Simulation summary

| Formula | Case | Method | Remark | Result |
|---|---|---|---|---|
| (0001)-oriented β-Si₃N₄ covered by NH₂ and NH species at respective areal densities of 6.0 and 6.0 per nm² | etch step (*N)2(*NH)SiH + HF(g) + H2O(g) → (*N)2SiHF···*NH2 + H2O(g) (HF adding across the Si-N back bond (to *NH), with H2O as the proton's relay), lateral cell size: 1.50 nm² | r2SCAN+rVV10 | - | bond length d_Si–F in the product for the bond formed in the reaction 1.72 Å; bond length d_N–H in the product for the bond formed in the reaction 1.05 Å |
| dissociative attachment process e + ZrF(OH)₂ → F⁻ + Zr(OH)₂ in the gas phase | - | PBE0-D3(BJ)//ωB97X-D3(BJ) | not checked against measurements; a ground state's spin is unsure | thermochemical threshold at 0 K 3.59 eV |
| amorphous InGaZnO₄ capped with amorphous SiO₂ | In atom (bonded to 5 O at 2.02 to 2.25 Å; 2.6 Å from the defect's centre; 1.0 Å into the amorphous InGaZnO4 from the interface) at an O vacancy with added H (charge +2; spin moment 1 μB; 1.4 Å into the amorphous InGaZnO4 from the interface) in a stack | r2SCAN ΔSCF on HSE06 geometries | atoms' shifts narrowly missed their lab check; one small model of the interface; the mean of any spin-split line; includes a wider rearrangement of the stack; atoms move off their sites; the passivant doesn't stay bonded at the defect | In 3d binding energy shift with respect to the same atom without the defect 0.22 eV |
| transition state for conversion of GaF₃ and HCOOH into Ga(HCOO)F₂ and HF by homogeneous vapor-phase protonolysis | singlet PES | ωB97X-D3(BJ) | - | bond-breaking Ga···F distance 2.15 Å; MBO of the breaking Ga–F bond 0.31; bond-breaking H···O distance 1.74 Å; MBO of the breaking H–O bond 0.05; forming Ga–O bond length 1.92 Å; Ga–O Mayer bond order (forming bond) 0.94 |
| O impurity at the hcp Ru (202̄1)[12̄10] symmetric tilt GB | at interstitial sites, 1.39 atoms nm⁻² of solute | r2SCAN + Landauer transport | this method missed its lab check on pure metals' clean boundaries; may not be converged | RA_doped − RA_clean 0.058 fΩ m²; area-specific resistance 0.524 fΩ m²; average reflection probability R 44.1 %; Landauer conductance per unit cross-sectional area 0.8401 ×10¹⁵ S/m² |
| the reaction Ir(C2H5)(CO)3* → Ir(C2H4)(CO)3* + H* on Ir(111) | - | harmonic transition-state theory on RPBE//rev-vdW-DF2 | a ligand is bound by another atom than usual; only an estimate, as no saddle converged; further bonds break past the saddle | 200 °C forward rate constant, log10(k/s⁻¹) 7.4; 300 °C forward rate constant, log10(k/s⁻¹) 8.3; 400 °C forward rate constant, log10(k/s⁻¹) 8.9; lg(k_rev/s⁻¹) at 300 °C, site-normalised, unit coverages 6.1 |
| glassy In₂O₃ | In atom (bonded to 5 O; 3.58 Å from the defect) at an O vacancy holding one H (charge +1; as H on metal; the missing O was bonded to 3 In; nearest metals In at 2.0 Å, In at 2.2 Å, In at 2.5 Å, In at 3.2 Å and In at 3.7 Å) | r²SCAN | such values missed their lab check, which had only other elements; a learned potential made the glass | ¹¹⁵In NMR quadrupolar coupling parameter C_Q -227 MHz; EFG asymmetry parameter η 0.70 |
| AlHBr* → AlBr* + H* on the Al-terminated Al₃Ti(110) surface | - | optB88-vdW//rev-vdW-DF2 | this method puts whole depositions too far uphill | ΔE of reaction with adsorbates at infinite separation 0.09 eV |